DFT results

formula	space group	system	functional	remark	result
CoAg	R-3m, no. 166	-	DFT (PBEsol)	-	lattice constant a 2.670 Å; lattice constant c 13.32 Å; density 10.10 g/cm³; mean distance to the nearest neighbour 2.670 Å; shortest distance from Ag to its first shell of neighbours 2.670 Å; longest distance from Ag to its first shell of neighbours 2.703 Å
In4PAs3	Cmm2	+2.4% biaxial strain in the (100) plane	DFT (PBE)	without LO-TO splitting	highest zone-center phonon frequency 277 cm-1
La2Ag4CaCd	P4/mmm	-	DFT (PBEsol)	-	density of states within about 0.2 eV of the Fermi level 0.736 states/eV per atom
cubic double perovskite Sr₂CdWO₆	Fm-3m, no. 225	-	PBE0@PBE	-	computed band gap 5.45 eV